PET-OMAD-S (machine-learned potential) run on monoclinic GaAlAg₂Mg₂Ba₂ (space group Pm) finished: ΔE_mix vs. R3m BaMgAgGa and R3m BaMgAgAl = 0.196 meV/atom